First-principles data

| crystal | space group | functional | electronic density of states near the Fermi level (within about 0.2 eV) [states/eV per atom] |
|---|---|---|---|
| tetragonal Ti₄Fe₅Ga | P4/mmm, no. 123 | DFT-PBEsol | 0.415 |